{"compound": "KO3Cl phase II", "space_group": "R3m", "system": "(11-20) surface, 8.6 Å film", "method": "PBEsol", "VBM depth below vacuum [eV]": 6.48}
{"compound": "IrCuAl4", "space_group": "R-3m", "system": "Fe substituting for Ir, 1 in 4", "method": "PBE", "substitution energy E_sub [eV]": 1.97}
{"compound": "manganese sulfide (110)", "space_group": "No. 225", "system": "thickness t = 8.5 Å", "method": "LDA", "remark": "doubtful", "DOS within ~0.2 eV of E_F [states/eV per atom]": 0.857, "spin polarization near the Fermi level [%]": -35.26}
{"compound": "SrCaPBr (110)", "space_group": "No. 123", "system": "thickness t = 9.2 Å", "method": "r2SCAN", "VBM depth below vacuum [eV]": 3.40}
{"compound": "GaB₂P₃", "space_group": "No. 119", "system": "P-site S (SP) (next to 2 B), 1/15 substitution", "method": "PBE", "substitution energy E_sub [eV]": 0.93}
{"compound": "Sn₂SiGe₃", "space_group": "No. 156", "method": "WC", "DOS within ~0.2 eV of E_F [states/eV per atom]": 0.062}
{"compound": "silica", "space_group": "No. 5", "system": "neutral O vacancy (VO) (site 2 of 5), 36-atom simulation cell, O-rich chemical potentials", "method": "PBEsol", "E_form [eV]": 5.53}
{"compound": "rock-salt NaCl", "space_group": "Fm-3m", "method": "PBEsol", "B_0 [GPa]": 27, "lab value": "bulk modulus 24 GPa (NaCl structure, 298 K, adiabatic)"}